Relaxed structures from a DFT study of Hf(NMe2)4 adsorbed on bare TaC(100)

They can include metastable forms and reference structures, such as a clean host or a free molecule. Learned potentials proposed many of the starting structures, and made any amorphous part.

A slab (60 C, 24 H, 1 Hf, 4 N and 52 Ta atoms), relaxed in r2SCAN+rVV10 with the first 52 atoms held:
141
Lattice="11.3545 0 0 0 11.3545 0 0 0 31" pbc="T T F"
C 0 0 5
Ta 2.184 0.437 5
C 4.367 0.873 5
Ta 6.551 1.31 5
C 8.734 1.747 5
Ta 10.918 2.184 5
C 1.747 2.62 5
Ta 3.93 3.057 5
C 6.114 3.494 5
Ta 8.298 3.93 5
C 10.481 4.367 5
Ta 1.31 4.804 5
C 3.494 5.241 5
Ta 5.677 5.677 5
C 7.861 6.114 5
Ta 10.044 6.551 5
C 0.873 6.987 5
Ta 3.057 7.424 5
C 5.241 7.861 5
Ta 7.424 8.298 5
C 9.608 8.734 5
Ta 0.437 9.171 5
C 2.62 9.608 5
Ta 4.804 10.044 5
C 6.987 10.481 5
Ta 9.171 10.918 5
Ta 0 0 7.227
C 2.184 0.437 7.227
Ta 4.367 0.873 7.227
C 6.551 1.31 7.227
Ta 8.734 1.747 7.227
C 10.918 2.184 7.227
Ta 1.747 2.62 7.227
C 3.93 3.057 7.227
Ta 6.114 3.494 7.227
C 8.298 3.93 7.227
Ta 10.481 4.367 7.227
C 1.31 4.804 7.227
Ta 3.494 5.241 7.227
C 5.677 5.677 7.227
Ta 7.861 6.114 7.227
C 10.044 6.551 7.227
Ta 0.873 6.987 7.227
C 3.057 7.424 7.227
Ta 5.241 7.861 7.227
C 7.424 8.298 7.227
Ta 9.608 8.734 7.227
C 0.437 9.171 7.227
Ta 2.62 9.608 7.227
C 4.804 10.044 7.227
Ta 6.987 10.481 7.227
C 9.171 10.918 7.227
Ta 2.177 0.48 9.407
Ta 6.541 1.3 9.38
Ta 10.961 2.207 9.401
Ta 3.869 3.086 9.442
Ta 8.304 3.929 9.385
C 3.492 5.238 9.444
Ta 5.637 5.669 9.407
Ta 10.099 6.556 9.4
Ta 3.015 7.366 9.433
Ta 7.436 8.31 9.381
Ta 0.446 9.134 9.411
Ta 4.809 10.04 9.383
Ta 9.161 10.918 9.381
C 4.36 0.882 9.473
C 8.742 1.749 9.468
C 1.741 2.634 9.47
C 6.106 3.49 9.461
C 10.492 4.373 9.48
C 7.861 6.114 9.464
C 0.878 6.975 9.471
C 5.233 7.859 9.463
C 9.614 8.732 9.47
C 2.623 9.607 9.474
C 6.984 10.482 9.47
C 0.002 11.349 9.47
Ta 1.35 4.811 9.6
Ta 4.373 0.869 11.534
Ta 8.733 1.73 11.523
Ta 6.149 3.476 11.518
Ta 7.847 6.123 11.518
Ta 5.26 7.888 11.52
Ta 9.589 8.743 11.53
Ta 2.627 9.619 11.531
Ta 6.988 10.487 11.535
Ta 11.343 11.332 11.527
Ta 10.425 4.362 11.553
Ta 3.562 5.252 11.647
C 2.178 0.424 11.726
C 6.548 1.306 11.716
C 10.899 2.176 11.663
Ta 1.718 2.587 11.704
C 3.949 3.039 11.709
C 8.301 3.932 11.737
C 5.713 5.683 11.673
C 10.03 6.556 11.658
Ta 0.847 7.009 11.706
C 3.07 7.446 11.709
C 7.427 8.297 11.723
C 0.428 9.181 11.725
C 4.804 10.044 11.718
C 9.166 10.922 11.723
C 1.31 4.803 11.853
N 1.5 2.673 14.001
N 3.868 5.319 14.022
N 0.659 6.81 14.001
H 4.687 3.364 14.103
Hf 1.79 4.886 14.144
H 5.317 6.846 14.13
H 10.75 2.918 14.234
H 5.867 4.679 14.194
H 10.301 5.558 14.228
H 3.645 7.423 14.168
H 11.296 1.25 14.278
H 3.49 1.979 14.27
H 9.947 7.273 14.252
H 2.067 8.373 14.297
C 4.866 4.353 14.512
C 4.305 6.636 14.513
C 0.212 2.273 14.579
C 10.69 6.529 14.57
H 2.241 0.811 14.667
C 2.506 1.875 14.723
C 1.156 7.979 14.744
H 0.413 8.786 14.705
H 4.871 4.293 15.607
H 4.364 6.664 15.607
H 0.261 2.303 15.671
H 10.739 6.527 15.662
H 2.56 2.169 15.78
H 1.348 7.728 15.797
N 1.582 4.831 16.232
H 10.873 4.341 16.286
H 3.578 5.287 16.75
C 0.357 4.538 16.954
C 2.62 5.069 17.215
H 0.475 3.655 17.604
H 0.067 5.374 17.611
H 2.763 4.195 17.872
H 2.371 5.918 17.872

A slab (60 C, 24 H, 1 Hf, 4 N and 52 Ta atoms), relaxed in r2SCAN+rVV10 with the first 52 atoms held:
141
Lattice="11.3545 0 0 0 11.3545 0 0 0 31" pbc="T T F"
C 0 0 5
Ta 2.184 0.437 5
C 4.367 0.873 5
Ta 6.551 1.31 5
C 8.734 1.747 5
Ta 10.918 2.184 5
C 1.747 2.62 5
Ta 3.93 3.057 5
C 6.114 3.494 5
Ta 8.298 3.93 5
C 10.481 4.367 5
Ta 1.31 4.804 5
C 3.494 5.241 5
Ta 5.677 5.677 5
C 7.861 6.114 5
Ta 10.044 6.551 5
C 0.873 6.987 5
Ta 3.057 7.424 5
C 5.241 7.861 5
Ta 7.424 8.298 5
C 9.608 8.734 5
Ta 0.437 9.171 5
C 2.62 9.608 5
Ta 4.804 10.044 5
C 6.987 10.481 5
Ta 9.171 10.918 5
Ta 0 0 7.227
C 2.184 0.437 7.227
Ta 4.367 0.873 7.227
C 6.551 1.31 7.227
Ta 8.734 1.747 7.227
C 10.918 2.184 7.227
Ta 1.747 2.62 7.227
C 3.93 3.057 7.227
Ta 6.114 3.494 7.227
C 8.298 3.93 7.227
Ta 10.481 4.367 7.227
C 1.31 4.804 7.227
Ta 3.494 5.241 7.227
C 5.677 5.677 7.227
Ta 7.861 6.114 7.227
C 10.044 6.551 7.227
Ta 0.873 6.987 7.227
C 3.057 7.424 7.227
Ta 5.241 7.861 7.227
C 7.424 8.298 7.227
Ta 9.608 8.734 7.227
C 0.437 9.171 7.227
Ta 2.62 9.608 7.227
C 4.804 10.044 7.227
Ta 6.987 10.481 7.227
C 9.171 10.918 7.227
Ta 2.176 0.438 9.385
Ta 6.613 1.279 9.441
Ta 10.874 2.157 9.399
Ta 3.942 3.068 9.38
Ta 8.303 3.885 9.408
Ta 1.32 4.805 9.381
Ta 5.672 5.683 9.384
Ta 10.036 6.589 9.412
Ta 3.043 7.411 9.381
Ta 7.467 8.358 9.432
Ta 0.38 9.167 9.4
Ta 4.845 10.052 9.405
C 6.99 10.484 9.444
C 4.374 0.878 9.464
C 8.74 1.733 9.476
C 1.74 2.619 9.467
C 6.122 3.485 9.474
C 10.479 4.372 9.47
C 3.497 5.24 9.47
C 7.859 6.116 9.475
C 0.866 6.991 9.471
C 5.247 7.862 9.461
C 9.602 8.748 9.475
C 2.62 9.607 9.465
C 11.343 11.348 9.478
Ta 9.13 10.91 9.623
Ta 4.331 0.892 11.521
Ta 1.749 2.638 11.521
Ta 6.112 3.497 11.535
Ta 10.491 4.388 11.525
Ta 3.493 5.234 11.534
Ta 7.857 6.105 11.531
Ta 0.889 6.98 11.53
Ta 5.219 7.832 11.519
Ta 2.634 9.6 11.518
Ta 0.061 0.005 11.552
C 2.181 0.437 11.736
C 6.531 1.328 11.715
Ta 8.769 1.758 11.713
C 10.937 2.192 11.654
C 3.933 3.062 11.714
C 8.305 3.943 11.722
C 1.313 4.8 11.723
C 5.678 5.678 11.718
C 10.052 6.54 11.714
C 3.054 7.425 11.723
C 7.411 8.275 11.709
Ta 9.63 8.734 11.712
C 0.451 9.165 11.666
C 4.766 10.04 11.669
Ta 6.909 10.467 11.653
C 9.174 10.919 11.876
H 5.126 8.879 14.029
N 6.62 10.366 13.973
N 9.027 1.691 14.053
N 9.835 8.92 14.059
H 5.995 1.025 14.2
H 11.125 1.349 14.156
H 10.669 3.039 14.224
H 6.784 8.259 14.191
H 0.074 10.326 14.243
Hf 8.69 10.835 14.153
H 7.099 2.555 14.254
H 0.585 8.655 14.323
H 4.697 11.184 14.277
H 10.229 6.866 14.351
H 8.523 7.286 14.411
C 6.12 9.075 14.466
C 5.74 0.035 14.563
C 10.368 2.033 14.55
H 8.431 3.654 14.558
C 11.129 9.335 14.618
C 8.088 2.622 14.705
C 9.52 7.63 14.692
H 10.415 2.008 15.641
H 5.988 9.095 15.552
H 5.808 0.019 15.658
H 11.076 9.386 15.712
H 7.992 2.435 15.78
H 9.584 7.688 15.783
H 7.987 8.911 16.211
N 8.693 10.911 16.256
H 9.291 1.473 16.925
C 8.266 9.689 16.918
C 8.998 0.502 17.307
H 9.058 9.275 17.563
H 7.394 9.87 17.567
H 9.815 0.137 17.95
H 8.129 0.658 17.966

A slab (60 C, 24 H, 1 Hf, 4 N and 52 Ta atoms), relaxed in rev-vdW-DF2 with the first 52 atoms held:
141
Lattice="11.3795 0 0 0 11.3795 0 0 0 31.0682" pbc="T T F"
C 0 0 5.011
Ta 2.189 0.438 5.011
C 4.377 0.875 5.011
Ta 6.565 1.313 5.011
C 8.753 1.751 5.011
Ta 10.942 2.189 5.011
C 1.751 2.626 5.011
Ta 3.939 3.064 5.011
C 6.128 3.502 5.011
Ta 8.316 3.939 5.011
C 10.504 4.377 5.011
Ta 1.313 4.815 5.011
C 3.502 5.253 5.011
Ta 5.69 5.69 5.011
C 7.878 6.128 5.011
Ta 10.066 6.565 5.011
C 0.875 7.002 5.011
Ta 3.064 7.44 5.011
C 5.253 7.878 5.011
Ta 7.44 8.316 5.011
C 9.629 8.753 5.011
Ta 0.438 9.191 5.011
C 2.626 9.629 5.011
Ta 4.815 10.066 5.011
C 7.002 10.504 5.011
Ta 9.191 10.942 5.011
Ta 0 0 7.243
C 2.189 0.438 7.243
Ta 4.377 0.875 7.243
C 6.565 1.313 7.243
Ta 8.753 1.751 7.243
C 10.942 2.189 7.243
Ta 1.751 2.626 7.243
C 3.939 3.064 7.243
Ta 6.128 3.502 7.243
C 8.316 3.939 7.243
Ta 10.504 4.377 7.243
C 1.313 4.815 7.243
Ta 3.502 5.253 7.243
C 5.69 5.69 7.243
Ta 7.878 6.128 7.243
C 10.066 6.565 7.243
Ta 0.875 7.002 7.243
C 3.064 7.44 7.243
Ta 5.253 7.878 7.243
C 7.44 8.316 7.243
Ta 9.629 8.753 7.243
C 0.438 9.191 7.243
Ta 2.626 9.629 7.243
C 4.815 10.066 7.243
Ta 7.002 10.504 7.243
C 9.191 10.942 7.243
Ta 2.182 0.478 9.429
Ta 6.558 1.305 9.404
Ta 10.98 2.208 9.423
Ta 8.321 3.938 9.407
Ta 5.654 5.681 9.428
Ta 10.115 6.57 9.423
Ta 7.449 8.325 9.405
Ta 0.448 9.156 9.432
Ta 4.818 10.064 9.408
Ta 9.182 10.941 9.405
C 4.37 0.883 9.494
C 8.76 1.752 9.488
C 1.745 2.637 9.491
Ta 3.883 3.089 9.46
C 6.12 3.497 9.481
C 10.514 4.382 9.499
C 3.501 5.25 9.465
C 7.879 6.128 9.485
C 0.88 6.992 9.489
Ta 3.027 7.389 9.455
C 5.245 7.877 9.482
C 9.634 8.752 9.489
C 2.628 9.628 9.494
C 7 10.505 9.492
C 0.001 11.374 9.49
Ta 1.349 4.822 9.592
Ta 6.159 3.484 11.547
Ta 7.866 6.134 11.547
Ta 5.271 7.904 11.547
Ta 4.382 0.871 11.563
Ta 8.751 1.735 11.553
Ta 10.453 4.372 11.579
Ta 9.611 8.762 11.558
Ta 2.633 9.639 11.56
Ta 7.003 10.51 11.564
Ta 11.367 11.358 11.555
C 6.562 1.309 11.74
C 10.922 2.18 11.685
Ta 1.722 2.597 11.726
C 3.957 3.047 11.734
Ta 3.567 5.263 11.67
C 5.724 5.695 11.699
C 10.053 6.569 11.684
Ta 0.85 7.024 11.724
C 3.078 7.461 11.735
C 7.443 8.315 11.746
C 0.429 9.2 11.748
C 4.815 10.066 11.741
C 9.187 10.945 11.745
C 2.182 0.427 11.75
C 8.319 3.939 11.758
C 1.312 4.815 11.859
N 1.464 2.699 14.036
N 0.652 6.844 14.033
N 3.888 5.322 14.051
H 3.822 7.451 14.148
H 10.748 3.091 14.241
H 4.561 3.303 14.165
H 5.851 4.534 14.174
Hf 1.793 4.915 14.173
H 10.197 5.76 14.243
H 5.456 6.738 14.201
H 11.177 1.378 14.283
H 3.415 1.88 14.335
H 10.015 7.518 14.282
H 2.202 8.285 14.321
C 4.83 4.293 14.537
C 4.408 6.615 14.541
C 0.14 2.384 14.597
C 10.68 6.688 14.596
H 2.082 0.784 14.713
H 0.572 8.86 14.692
C 2.411 1.838 14.775
C 1.244 7.985 14.763
H 4.875 4.267 15.641
H 4.412 6.665 15.644
H 0.174 2.408 15.698
H 10.721 6.683 15.698
H 2.467 2.13 15.842
H 1.396 7.74 15.832
H 10.888 4.503 16.302
N 1.607 4.885 16.273
H 3.628 5.254 16.808
C 0.356 4.66 16.983
C 2.65 5.075 17.266
H 0.419 3.769 17.644
H 0.101 5.52 17.639
H 2.75 4.189 17.929
H 2.429 5.941 17.927

A slab (60 C, 24 H, 1 Hf, 4 N and 52 Ta atoms), relaxed in vdW-DF2 with the first 52 atoms held:
141
Lattice="11.6168 0 0 0 11.6168 0 0 0 31.7161" pbc="T T F"
C 0 0 5.115
Ta 2.235 0.447 5.115
C 4.468 0.893 5.115
Ta 6.702 1.34 5.115
C 8.936 1.787 5.115
Ta 11.17 2.235 5.115
C 1.787 2.68 5.115
Ta 4.021 3.128 5.115
C 6.255 3.575 5.115
Ta 8.49 4.021 5.115
C 10.723 4.468 5.115
Ta 1.34 4.915 5.115
C 3.575 5.362 5.115
Ta 5.808 5.808 5.115
C 8.043 6.255 5.115
Ta 10.276 6.702 5.115
C 0.893 7.148 5.115
Ta 3.128 7.596 5.115
C 5.362 8.043 5.115
Ta 7.596 8.49 5.115
C 9.83 8.936 5.115
Ta 0.447 9.383 5.115
C 2.68 9.83 5.115
Ta 4.915 10.276 5.115
C 7.148 10.723 5.115
Ta 9.383 11.17 5.115
Ta 0 0 7.394
C 2.235 0.447 7.394
Ta 4.468 0.893 7.394
C 6.702 1.34 7.394
Ta 8.936 1.787 7.394
C 11.17 2.235 7.394
Ta 1.787 2.68 7.394
C 4.021 3.128 7.394
Ta 6.255 3.575 7.394
C 8.49 4.021 7.394
Ta 10.723 4.468 7.394
C 1.34 4.915 7.394
Ta 3.575 5.362 7.394
C 5.808 5.808 7.394
Ta 8.043 6.255 7.394
C 10.276 6.702 7.394
Ta 0.893 7.148 7.394
C 3.128 7.596 7.394
Ta 5.362 8.043 7.394
C 7.596 8.49 7.394
Ta 9.83 8.936 7.394
C 0.447 9.383 7.394
Ta 2.68 9.83 7.394
C 4.915 10.276 7.394
Ta 7.148 10.723 7.394
C 9.383 11.17 7.394
Ta 2.225 0.499 9.619
Ta 6.692 1.326 9.584
Ta 11.23 2.267 9.62
Ta 8.5 4.02 9.588
Ta 5.76 5.798 9.621
Ta 10.35 6.707 9.62
Ta 7.61 8.505 9.582
Ta 0.46 9.337 9.623
Ta 4.922 10.275 9.587
Ta 9.369 11.17 9.585
C 4.46 0.905 9.71
C 8.945 1.789 9.702
C 1.779 2.7 9.706
Ta 3.938 3.165 9.668
C 6.25 3.569 9.694
C 10.734 4.475 9.719
C 3.571 5.358 9.682
C 8.042 6.256 9.695
C 0.9 7.131 9.704
Ta 3.07 7.522 9.659
C 5.354 8.043 9.696
C 9.835 8.933 9.705
C 2.685 9.829 9.707
C 7.145 10.725 9.708
C 0.001 11.609 9.704
Ta 1.385 4.924 9.876
Ta 4.477 0.896 11.807
Ta 8.94 1.761 11.793
Ta 6.305 3.547 11.784
Ta 10.643 4.465 11.834
Ta 8.019 6.269 11.785
Ta 5.386 8.082 11.785
Ta 9.799 8.946 11.801
Ta 2.698 9.847 11.8
Ta 7.148 10.735 11.81
Ta 11.602 11.577 11.796
C 11.147 2.224 11.936
Ta 3.664 5.373 11.942
C 5.848 5.815 11.947
C 10.259 6.707 11.932
C 2.227 0.433 11.995
C 6.699 1.337 11.98
Ta 1.736 2.634 12
C 4.045 3.108 11.98
C 8.49 4.021 11.995
Ta 0.856 7.183 11.999
C 3.145 7.622 11.982
C 7.596 8.49 11.984
C 0.436 9.394 11.992
C 4.915 10.277 11.98
C 9.378 11.173 11.985
C 1.342 4.915 12.17
N 1.497 2.741 14.384
N 3.935 5.428 14.418
N 0.663 6.995 14.382
H 4.672 3.42 14.532
Hf 1.809 5.011 14.527
H 3.852 7.565 14.535
H 11.51 1.333 14.647
H 10.991 3.012 14.598
H 5.914 4.67 14.63
H 10.416 5.941 14.593
H 5.476 6.882 14.639
H 10.261 7.692 14.636
H 3.483 1.989 14.696
H 2.214 8.446 14.694
C 4.896 4.399 14.936
C 4.43 6.744 14.94
C 10.9 6.855 14.945
C 0.169 2.351 14.951
H 2.205 0.841 15.055
C 2.49 1.897 15.126
C 1.26 8.154 15.124
H 0.594 9.022 15.052
H 0.199 2.38 16.044
H 4.88 4.35 16.03
H 4.391 6.782 16.034
H 10.936 6.844 16.038
H 2.53 2.178 16.188
H 1.403 7.91 16.186
H 11.1 4.559 16.616
N 1.581 4.968 16.654
C 0.293 4.718 17.329
H 3.583 5.359 17.263
C 2.603 5.166 17.692
H 0.345 3.827 17.975
H 0.006 5.565 17.973
H 2.694 4.28 18.342
H 2.354 6.017 18.346

A slab (52 C and 52 Ta atoms), relaxed in rev-vdW-DF2 with the first 52 atoms held:
104
Lattice="11.3795 0 0 0 11.3795 0 0 0 31.0682" pbc="T T F"
C 0 0 5.011
Ta 2.189 0.438 5.011
C 4.377 0.875 5.011
Ta 6.565 1.313 5.011
C 8.753 1.751 5.011
Ta 10.942 2.189 5.011
C 1.751 2.626 5.011
Ta 3.939 3.064 5.011
C 6.128 3.502 5.011
Ta 8.316 3.939 5.011
C 10.504 4.377 5.011
Ta 1.313 4.815 5.011
C 3.502 5.253 5.011
Ta 5.69 5.69 5.011
C 7.878 6.128 5.011
Ta 10.066 6.565 5.011
C 0.875 7.002 5.011
Ta 3.064 7.44 5.011
C 5.253 7.878 5.011
Ta 7.44 8.316 5.011
C 9.629 8.753 5.011
Ta 0.438 9.191 5.011
C 2.626 9.629 5.011
Ta 4.815 10.066 5.011
C 7.002 10.504 5.011
Ta 9.191 10.942 5.011
Ta 0 0 7.243
C 2.189 0.438 7.243
Ta 4.377 0.875 7.243
C 6.565 1.313 7.243
Ta 8.753 1.751 7.243
C 10.942 2.189 7.243
Ta 1.751 2.626 7.243
C 3.939 3.064 7.243
Ta 6.128 3.502 7.243
C 8.316 3.939 7.243
Ta 10.504 4.377 7.243
C 1.313 4.815 7.243
Ta 3.502 5.253 7.243
C 5.69 5.69 7.243
Ta 7.878 6.128 7.243
C 10.066 6.565 7.243
Ta 0.875 7.002 7.243
C 3.064 7.44 7.243
Ta 5.253 7.878 7.243
C 7.44 8.316 7.243
Ta 9.629 8.753 7.243
C 0.438 9.191 7.243
Ta 2.626 9.629 7.243
C 4.815 10.066 7.243
Ta 7.002 10.504 7.243
C 9.191 10.942 7.243
Ta 2.188 0.438 9.412
Ta 6.565 1.313 9.412
Ta 10.942 2.188 9.412
Ta 3.939 3.064 9.412
Ta 8.316 3.939 9.412
Ta 1.313 4.814 9.412
Ta 5.69 5.69 9.412
Ta 10.066 6.565 9.412
Ta 3.064 7.441 9.412
Ta 7.44 8.316 9.412
Ta 0.438 9.191 9.412
Ta 4.814 10.066 9.412
Ta 9.191 10.942 9.412
C 0 0 9.498
C 4.377 0.875 9.498
C 8.753 1.751 9.498
C 1.751 2.626 9.498
C 6.127 3.501 9.498
C 10.504 4.377 9.498
C 3.501 5.252 9.498
C 7.878 6.128 9.498
C 0.875 7.003 9.498
C 5.252 7.878 9.498
C 9.629 8.753 9.498
C 2.626 9.629 9.498
C 7.003 10.504 9.498
Ta 0 0 11.569
Ta 4.377 0.875 11.569
Ta 8.753 1.751 11.569
Ta 1.751 2.626 11.569
Ta 6.128 3.501 11.569
Ta 10.504 4.377 11.569
Ta 3.501 5.252 11.569
Ta 7.878 6.127 11.569
Ta 0.875 7.003 11.569
Ta 5.252 7.878 11.569
Ta 9.629 8.754 11.569
Ta 2.626 9.629 11.569
Ta 7.003 10.504 11.569
C 2.188 0.438 11.741
C 6.565 1.313 11.741
C 10.942 2.188 11.741
C 3.939 3.064 11.741
C 8.316 3.939 11.741
C 1.313 4.814 11.741
C 5.69 5.69 11.741
C 10.066 6.565 11.741
C 3.064 7.44 11.741
C 7.441 8.316 11.741
C 0.438 9.191 11.741
C 4.814 10.066 11.741
C 9.191 10.942 11.741

A slab (52 C and 52 Ta atoms), relaxed in vdW-DF2 with the first 52 atoms held:
104
Lattice="11.6168 0 0 0 11.6168 0 0 0 31.7161" pbc="T T F"
C 0 0 5.115
Ta 2.235 0.447 5.115
C 4.468 0.893 5.115
Ta 6.702 1.34 5.115
C 8.936 1.787 5.115
Ta 11.17 2.235 5.115
C 1.787 2.68 5.115
Ta 4.021 3.128 5.115
C 6.255 3.575 5.115
Ta 8.49 4.021 5.115
C 10.723 4.468 5.115
Ta 1.34 4.915 5.115
C 3.575 5.362 5.115
Ta 5.808 5.808 5.115
C 8.043 6.255 5.115
Ta 10.276 6.702 5.115
C 0.893 7.148 5.115
Ta 3.128 7.596 5.115
C 5.362 8.043 5.115
Ta 7.596 8.49 5.115
C 9.83 8.936 5.115
Ta 0.447 9.383 5.115
C 2.68 9.83 5.115
Ta 4.915 10.276 5.115
C 7.148 10.723 5.115
Ta 9.383 11.17 5.115
Ta 0 0 7.394
C 2.235 0.447 7.394
Ta 4.468 0.893 7.394
C 6.702 1.34 7.394
Ta 8.936 1.787 7.394
C 11.17 2.235 7.394
Ta 1.787 2.68 7.394
C 4.021 3.128 7.394
Ta 6.255 3.575 7.394
C 8.49 4.021 7.394
Ta 10.723 4.468 7.394
C 1.34 4.915 7.394
Ta 3.575 5.362 7.394
C 5.808 5.808 7.394
Ta 8.043 6.255 7.394
C 10.276 6.702 7.394
Ta 0.893 7.148 7.394
C 3.128 7.596 7.394
Ta 5.362 8.043 7.394
C 7.596 8.49 7.394
Ta 9.83 8.936 7.394
C 0.447 9.383 7.394
Ta 2.68 9.83 7.394
C 4.915 10.276 7.394
Ta 7.148 10.723 7.394
C 9.383 11.17 7.394
Ta 2.234 0.447 9.596
Ta 6.702 1.34 9.596
Ta 11.17 2.234 9.596
Ta 4.021 3.128 9.596
Ta 8.489 4.021 9.596
Ta 1.34 4.915 9.596
Ta 5.808 5.808 9.596
Ta 10.276 6.702 9.596
Ta 3.128 7.596 9.596
Ta 7.596 8.489 9.596
Ta 0.447 9.383 9.596
Ta 4.915 10.276 9.596
Ta 9.383 11.17 9.596
C 0 0 9.716
C 4.468 0.894 9.717
C 8.936 1.787 9.717
C 1.787 2.681 9.717
C 6.255 3.574 9.716
C 10.723 4.468 9.717
C 3.574 5.362 9.717
C 8.042 6.255 9.716
C 0.894 7.149 9.717
C 5.362 8.043 9.717
C 9.83 8.936 9.717
C 2.681 9.83 9.717
C 7.149 10.723 9.717
Ta 0 0 11.816
Ta 4.468 0.893 11.816
Ta 8.936 1.787 11.816
Ta 1.787 2.681 11.816
Ta 6.255 3.574 11.816
Ta 10.723 4.468 11.816
Ta 3.574 5.362 11.816
Ta 8.042 6.255 11.816
Ta 0.894 7.149 11.816
Ta 5.362 8.042 11.816
Ta 9.83 8.936 11.816
Ta 2.681 9.83 11.816
Ta 7.149 10.723 11.816
C 2.234 0.447 11.983
C 6.702 1.341 11.983
C 11.17 2.234 11.983
C 4.021 3.128 11.983
C 8.489 4.021 11.983
C 1.341 4.915 11.983
C 5.808 5.808 11.983
C 10.276 6.702 11.983
C 3.128 7.596 11.983
C 7.596 8.489 11.983
C 0.447 9.383 11.983
C 4.915 10.276 11.983
C 9.383 11.17 11.983
